Computed values

Formula, Case, Functional, Remark, "Infrared intensity (per cell, field normal to the surface) [km/mol]"
α-cristobalite SiO2(101) with 4.9 single silanols per nm², "band of the O-H stretch of weakly hydrogen-bonded OH bonded to Si (one mode per cell) at the reacting site before the step O-SiMe3* + InMe3 → O-InMe2* + SiMe4 (earlier: SiMe3(NMe2) binds at O-H and loses NMe2 as HNMe2), 1.6 nm² cell", r²SCAN+rVV10, not checked against measurements, 1.7